Simulation summary

compound & method & remark & energy of the quintet relative to the septet [kJ/mol] \\
\hline
gaseous ReI & r²SCAN-D4//PBE0-D3(BJ) & a ground state's spin is unsure & 45.9 \\